Calculated properties

Within TM, BaSrAgSbO6 in I-4 (remark: doubtful: the cell and its end members may not have kept one structure) is found to have an E$_{mix}$ (ref. Ba$_2$AgSbO$_6$ and Sr$_2$AgSbO$_6$, both I4/m) of 4.426 meV per atom.